{"formula": "V2Ti2O7", "sg": "C2/m, No. 12", "xc": "PBEsol", "density of states within about 0.4 eV of the Fermi level [states/eV per atom]": 0.474, "spin polarisation near the Fermi level [%]": 92.75, "shear modulus (Hill average) [GPa]": 47.26, "Young's modulus (Hill average) [GPa]": 127.1, "largest spin moment on one atom [μB]": 1.533, "Poisson's ratio (Hill average)": 0.344}
{"formula": "MgZr2", "case": "(10-11) film, about 14 Å thick, with In for the outermost Mg", "xc": "r2SCAN", "density of states within about 0.2 eV of the Fermi level [states/eV per atom]": 0.992}
{"formula": "Ta2RhAl3", "sg": "P6_3/mmc, No. 194", "xc": "r2SCAN+SOC", "density of states within about 0.4 eV of the Fermi level [states/eV per atom]": 0.549}
{"formula": "GeS2", "sg": "Fdd2", "case": "(010) surface, 9.4 Å film", "xc": "HSE06", "theoretical band gap [eV]": 2.6, "measured": "bulk GeS2 (amorphous): optical gap 3.2 eV (298 K, approximate)"}
{"formula": "Y2FeNiGe4", "sg": "Amm2", "xc": "r2SCAN", "energy of formation [eV per atom]": -0.6}
{"formula": "CuBi", "sg": "Pmma, No. 51", "case": "two-dimensional crystal, 1-layer", "xc": "r2SCAN+D4+SOC", "density of states within about 0.2 eV of the Fermi level [states/eV per atom]": 0.217}
{"formula": "Ba2GeTe5", "sg": "Cm, No. 8", "case": "neutral Te vacancy defect (Vac_Te) (site 2 of 4), 32-atom host supercell", "xc": "optB88-vdW", "density of states within about 0.4 eV of the Fermi level [states/eV per atom]": 0.139}
{"formula": "ScAg8(100) slab", "sg": "I4/mmm, No. 139", "case": "film 8.6 angstroms in thickness", "xc": "TASK", "work function [eV]": 3.8}
{"formula": "W2RuSe4(010) slab", "sg": "P-1, No. 2", "case": "film 13.2 angstroms in thickness", "xc": "r2SCAN", "surface energy [J/m²]": 0.3}
{"formula": "Hf2RuRh", "sg": "Fm-3m", "xc": "r2SCAN", "energy of formation [eV per atom]": -0.9}
{"formula": "Na5CuO2Te", "sg": "P4/mmm", "case": "neutral Na vacancy (14-fold site), 36-atom cell", "xc": "HSE06", "theoretical widest gap near the Fermi level [eV]": 2.711, "theoretical gap between filled and empty levels [eV]": 0.000, "net spin moment of the cell [μB]": 1, "largest spin moment on one atom [μB]": 0.139}
{"formula": "r-TiAl2(001) slab", "case": "film 6.0 angstroms in thickness", "xc": "EAM (force field)", "surface energy [J/m²]": 1.1}
{"formula": "Ti2CoPd(110) slab", "sg": "P4/mmm, No. 123", "case": "film 9.9 angstroms in thickness", "xc": "LDA", "density of states within about 0.2 eV of the Fermi level [states/eV per atom]": 1.457, "largest spin moment on one atom [μB]": 0.012}
{"formula": "Y3CuAl3", "sg": "P-1, No. 2", "case": "neutral Al vacancy defect (Vac_Al) (next to 2 Al), relative to the pure elements, supercell of 28 atoms", "xc": "HSE06", "remark": "doubtful: it includes the strain energy of another functional's geometry", "defect formation energy [eV]": 2.1}
{"formula": "C3N", "sg": "Cmmm, No. 65", "case": "S at the N position (S_N), 25% S-doped", "xc": "PBE0", "remark": "doubtful: the moment doesn't fit the electron count, so bands are partly filled on this k-mesh", "theoretical gap between filled and empty levels [eV]": 0.000, "net spin moment of the cell [μB]": 0.778, "largest spin moment on one atom [μB]": 0.219}
{"formula": "Ti2Nb3MoSi2", "sg": "C2, No. 5", "xc": "PBEsol", "energy of formation [eV per atom]": -0.5}
{"formula": "ScPt5Pd2", "sg": "C2/m", "case": "Ni substituting for Pt (next to 8 Pt and 4 Sc), 1 in 20", "xc": "PBEsol", "density of states within about 0.4 eV of the Fermi level [states/eV per atom]": 0.914, "spin polarisation near the Fermi level [%]": -3.13, "net spin moment of the cell [μB]": 1.518, "largest spin moment on one atom [μB]": 0.550}
{"formula": "Ge2Bi2S5", "sg": "P-3m1, No. 164", "xc": "LDA (VWN)", "hole mass (harmonic mean over directions) [m_e]": 0.364}
{"formula": "BaLaAuTe3", "sg": "Cmcm, No. 63", "xc": "LC-ωPBE", "theoretical widest gap near the Fermi level [eV]": 6.143, "theoretical gap between filled and empty levels [eV]": 6.143}
{"formula": "CaIn2SnBi2(010) slab", "sg": "Pmc2_1, No. 26", "case": "film 10.7 angstroms in thickness", "xc": "optB88-vdW", "density of states within about 0.2 eV of the Fermi level [states/eV per atom]": 0.364}
{"formula": "β-Si3N4", "sg": "P63/m", "case": "Se substituting for Si, 1 in 12", "xc": "mBJ", "theoretical widest gap near the Fermi level [eV]": 1.964, "theoretical gap between filled and empty levels [eV]": 1.964, "measured": "undoped Si3N4 (amorphous): band gap 5.0 eV (298 K)"}
{"formula": "BaPd2P4", "sg": "I4/mmm", "xc": "PET-OMat-S (machine-learned potential)", "energy of formation [eV per atom]": -0.7}
{"formula": "Sr8Sb5Te", "sg": "I-4, No. 82", "case": "neutral Sr vacancy defect (Vac_Sr) (site 1 of 2), relative to the pure elements, supercell of 28 atoms", "xc": "PBEsol", "defect formation energy [eV]": 3.5}
{"formula": "ZrTi3Sb2P2", "sg": "P3m1, No. 156", "xc": "PBEsol", "density of states within about 0.4 eV of the Fermi level [states/eV per atom]": 0.427}
{"formula": "Sr2Ca2SbBiO", "sg": "I4mm, No. 107", "xc": "r2SCAN", "hole mass (harmonic mean over directions) [m_e]": 0.274}
{"formula": "CaVB4(11-20) slab", "sg": "P6/mmm, No. 191", "case": "film 9.1 angstroms in thickness", "xc": "PBEsol", "surface energy [J/m²]": 2.3}
{"formula": "VTaO4", "sg": "C2/m, No. 12", "case": "neutral O vacancy defect (Va_O) (site 2 of 4), 36-atom host supercell", "xc": "HSE06", "theoretical widest gap near the Fermi level [eV]": 0.794, "theoretical gap between filled and empty levels [eV]": 0.794, "net spin moment of the cell [μB]": 14, "largest spin moment on one atom [μB]": 2.073}
{"formula": "InGa4P2As3", "sg": "I-4m2, No. 119", "xc": "DD-r2SCANH", "theoretical widest gap near the Fermi level [eV]": 1.568, "theoretical gap between filled and empty levels [eV]": 1.568}
{"formula": "SiC", "sg": "R3m", "case": "sheet, 2 layers", "xc": "TASK", "theoretical smallest direct gap [eV]": 2.984, "measured": "bulk SiC (3C, F-43m): smallest direct gap 5.8 eV (X5v-X1c critical point transition, assigned with band calculation, reflectivity)"}
{"formula": "HfSn4S9Se", "case": "neutral Se-on-S antisite defect (Se_S) (site 3 of 9) in a sheet, relative to the pure elements, supercell of 30 atoms", "xc": "PET-OMAD-S (machine-learned potential)", "defect formation energy [eV]": 0.3}
{"formula": "InSbSe", "sg": "Pm, No. 6", "case": "two-dimensional crystal, layer count 4", "xc": "HISS", "remark": "doubtful", "ionization potential [eV]": 4.3}
{"formula": "Pb4O2SBr2", "sg": "C2/m", "case": "(010) surface, 6.1 Å film", "xc": "PBEsol", "electron affinity [eV]": 3.6}